DFT results

chlorinated α-Al2O3(0001) (terminal Cl: 5.1 nm⁻², bridging OH: 5.1 nm⁻²), etch step *AlCl + HF(g) → *AlCl-F + H (on 1 O) (HF splitting its H-F bond), cell area 1.37 nm²; r²SCAN+rVV10 (remark: the saddle may be that of another motion); Al-F distance at the transition state (a bond that the reaction forms): 2.10 Å; F-H distance at the transition state (a bond that the reaction breaks): 0.95 Å; lower bound on the transition state's imaginary frequency: 311 cm-1